First-principles data

* interstitial O near the interface of amorphous HfO2 on amorphous In3GaZn2O8, 1.4 Å into the amorphous HfO2 from interface 2, bonded to 2 Hf + 1 O at charge 0, bonded to 2 Hf + 1 Zn at charge -2: TASK (remark: one site in one model; shallow levels aren't counted; the defect moves or rebonds away from this site) equilibrium trap charge state with EF at Ev of a-In3GaZn2O8 0.00 e, stable charge state with the Fermi level at the conduction band minimum of a-In3GaZn2O8 -2 e